First-principles data

Crystal  System  Theory  Remark  m_Co, magnetic moment of the Co solute [μ_B]
Σ5 (210)[001] symmetric tilt GB in CsCl-type RuAl with Co on Ru sites  2.51 solute atoms per nm²  LDA  -  1.24
Co substituting for Ni at the Σ3 (111)[1-10] symmetric tilt grain boundary in CsCl-type NiAl  1.76 solute atoms per nm²  LDA  the functionals differ on the solute's moment  0.00